Computed values

With r²SCAN+rVV10, we obtain for the reaction O-H* + O-Ru(C5H5)* → (O)2Ru* + CpH (later ligand exchange; following O-H* + RuCp2 → O-Ru(C5H5)* + CpH; the grafted Ru is bonded to one O and one OH of the surface) on amorphous SiO$_2$ with an areal OH density of 4.1 groups/nm² (1.45 nm² supercell) (remark: one patch of a glass that a learned potential made) a ZPE contribution to the activation energy of -0.11 eV.
Calculations on the reaction PH3(g) → PH2* + H* (dissociative adsorption) at two bonded surface atoms (bare Si and bare Si) on otherwise H-covered Si(110) (1.25 nm² cell) with r²SCAN+rVV10 yield a ZPE(TS) − ZPE(adsorbed state) of -0.11 eV, a ZPE correction to the transition state energy, referenced to the separated reactants of 0.00 eV, a ZPE contribution to the adsorption energy of the precursor state before reaction of 0.11 eV and a zero-point energy correction to the reaction energy from the separated reactants to the product of 0.07 eV.
With r²SCAN+rVV10, we obtain for the reaction SiH2Cl* → SiHCl* + H* (decomposition of an adsorbed fragment; the group's H moves to a surface Si atom that is three or more bonds from its site, and its Si atom bonds to a surface Si atom that is two bonds from its site) at the two atoms of one dimer (Ge-SiH2Cl and Ge-Cl) on clean Si(001)-(2×1) apart from the reaction site (2.36 nm² supercell) (remark: other bonds change too) a ZPE contribution to the activation energy of -0.03 eV and a ΔZPE of reaction of 0.01 eV.
With r²SCAN+rVV10, we obtain for the reaction SiHCl3(g) → SiHCl2* + Cl* (dissociative adsorption; SiHCl2 goes to the Si atom and Cl to the Ga atom) at the two atoms of one dimer (bare Si and bare Ga) on hydrogen-passivated (2×1) reconstruction of the silicon (001) surface, outside the reaction site (2.36 nm² supercell) a ZPE(TS) − ZPE(adsorbed state) of -0.02 eV, a ZPE correction to the transition state energy, referenced to the separated reactants of -0.01 eV, a ZPE contribution to the adsorption energy of the precursor state before reaction of 0.01 eV and a zero-point energy correction to the reaction energy from the separated reactants to the product of -0.01 eV.
With r²SCAN+rVV10, we obtain for the reaction N-H* + Zr(NMe2)4 → N-Zr(NMe2)3* + HNMe2 (first ligand exchange) on β-Si$_3$N$_4$(0001) bearing 6.0 NH$_2$ groups and 6.0 NH groups per nm² (1.50 nm² supercell) a ZPE(TS) − ZPE(adsorbed state) of -0.11 eV, a ZPE correction to the transition state energy, referenced to the separated reactants of -0.10 eV, a ZPE contribution to the adsorption energy of the precursor state before reaction of 0.01 eV and a zero-point energy correction to the reaction energy from the separated reactants to the separated products of 0.04 eV.
Calculations on the etch step *GaF2 + *N + HF(g) + HF(g) → *GaF2-F + *N-H + HF(g) (HF splitting its H-F bond over GaF2 and N, with a second HF as the proton's relay) on GaN(0001), with three F for every four top Ga atoms (1.05 nm² supercell) with r²SCAN+rVV10 (remark: the polar slab has an unscreened field; the saddle covers only a later part of the step) yield a ΔE$_{ZPE}$ for the barrier measured from the adsorbed state of -0.05 eV and a ZPE correction to the transition-state energy (vs. separated reactants) of 0.05 eV.
With r²SCAN+rVV10, we obtain for the reaction Hf(NMe2)4 → Hf(NMe2)3* + NMe2* (dissociative adsorption) on unpassivated Ge(100) p(2×2) surface with buckled dimers (1.28 nm² supercell) a ZPE(TS) − ZPE(adsorbed state) of -0.02 eV, a ZPE correction to the transition state energy, referenced to the separated reactants of 0.04 eV, a ZPE contribution to the adsorption energy of the precursor state before reaction of 0.06 eV and a zero-point energy correction to the reaction energy from the separated reactants to the product of 0.03 eV.